{"compound": "C₁₇H₁₉ClN₂S", "space_group": "Pc", "method": "HSE", "calculated band gap [eV]": 5.09}